formula; symmetry; system; method; work function [eV]
BaRhB; P4/nmm; (100) surface, 9.7 Å film; r2SCAN+SOC; 2.7